Simulation summary

Task: estimate the DFT-HSE06 result for an oxygen vacancy close to the Si(001)–SiO₂ interface in structural model 3 (0.9 Å into the Si from interface 1, total charge 0, reaction: among the atoms of Si-Si + NH3, a step that breaks N-H and forms Si-H) (remark: one path at one site in one model; not checked against measurements).
Answer: EIS relative to neutral site + NH₃(g) -0.13 eV and final-state energy, EFS, with the bare neutral site and NH₃ in the gas phase as the energy zero -0.46 eV